Within HISS, substitutional Al on the Ga site plus added F near the a-SiO2/a-InGaZnO4 heterointerface (interface model 2) (2.3 Å into the a-InGaZnO4 from interface 1) (remark: one site in one model; includes a wider rearrangement of the stack; its depth differs with its charge; not checked against measurements) is found to have a binding energy with respect to atomic F (positive = exothermic binding) at EF = EV of amorphous InGaZnO4 of 5.53 eV. Within HSE, missing O atom with F added, near the boundary of amorphous HfO2 on amorphous InGaZn4O7 (1.8 Å into the a-InGaZn4O7 from interface 1) (remark: one site in one model; a lower structure may be missing; not checked against measurements) is found to have a binding energy with respect to atomic F (positive = exothermic binding) at EF = EV of amorphous InGaZn4O7 of 1.88 eV, a binding energy of F relative to a free F atom (positive if bound), Fermi level at midgap of amorphous InGaZn4O7 of 3.12 eV and an energy gain on capture of a free F atom (positive if bound), Fermi level at the a-InGaZn4O7 conduction band minimum of 4.35 eV. A Si dangling bond (backed by three Si, a centre of the Pb family) with added F near the interface of interface model 3 of SiO2 on Si(001) (d_int = 0.9 Å (in Si, from interface #1)) was studied in r²SCAN (remark: one site in one model; the site was built around H, so may be tight; a lower structure may be missing; not checked against measurements), where its energy required to remove the F atom to a free neutral atom at fixed defect charge 0 equals 5.75 eV, its dissociation energy to release a free F atom with the Fermi level at the VBM of Si (positive if bound) equals 5.75 eV, its binding energy relative to an isolated F atom with the Fermi level at Si midgap (positive = bound) equals 5.75 eV and its Eb vs. free F atom (EF = EC of Si, positive if bound) equals 5.58 eV. Within r²SCAN, missing O atom with F added, near the boundary of amorphous Al2O3 on amorphous InGaZnO4 (1.2 Å into the a-Al2O3 from interface 1) (remark: one site in one model; includes a wider rearrangement of the stack; a lower structure may be missing; not checked against measurements) is found to have a binding energy with respect to atomic F (positive = exothermic binding) at EF = EV of amorphous InGaZnO4 of 3.04 eV, a binding energy of F relative to a free F atom (positive if bound), Fermi level at midgap of amorphous InGaZnO4 of 3.80 eV and an energy gain on capture of a free F atom (positive if bound), Fermi level at the a-InGaZnO4 conduction band minimum of 4.55 eV. Within r²SCAN, missing O atom with F added, near the boundary of amorphous Al2O3 on amorphous InGaZn4O7 (6.4 Å into the a-InGaZn4O7 from interface 1) (remark: one site in one model; not checked against measurements) is found to have an energy required to remove the F atom to a free neutral atom at fixed defect charge +1 of 5.77 eV and an energy gain on capture of a free F atom (positive if bound), Fermi level at the a-InGaZn4O7 conduction band minimum of 5.42 eV. Within HSE, a C dangling bond (backed by three Si) with added F near the interface of SiO2 on the polar faces of 4H-SiC (0.9 Å into the 4H-SiC from interface 2, the C face, (000-1), of 4H-SiC against SiO2) (remark: one site in one model; the site was built around H, so may be tight; a lower structure may be missing; not checked against measurements) is found to have an energy required to remove the F atom to a free neutral atom at fixed defect charge 0 of 3.58 eV, a binding energy relative to an isolated F atom (positive if bound) with the Fermi level at the 4H-SiC valence band maximum of 3.58 eV, a fluorine binding energy referenced to the isolated atom (Fermi energy at the center of the 4H-SiC bandgap, positive if favorable) of 3.58 eV and an energy cost of removing the bound F as a free atom with EF at the conduction band edge of 4H-SiC of 2.31 eV.